We ran r²SCAN+rVV10 on a single Cu adatom at an Sb-substituted B-type step of Cu(111), with every second edge atom replaced by Sb (remark: this method missed its lab check on metal adatoms; the adatom is metastable, as it's lower once it enters or rearranges the surface; the added element's arrangement is assumed) and found that its atomic adsorption energy at the ascending step edge, relative to the free atom (negative if bound) is -3.618 eV.
When a single Ru adatom at an A step (with a square microfacet), with Sn in every third site of its edge, of Ru(0001) is calculated with GGA-PBEsol (remark: the same calculation in r2SCAN+rVV10 missed its lab check on metal adatoms; the adatom is metastable, as it's lower once it enters or rearranges the surface; functionals disagree on its spin; the added element's arrangement is assumed), the atomic adsorption energy at the ascending step edge, relative to the free atom (negative if bound) is -7.368 eV.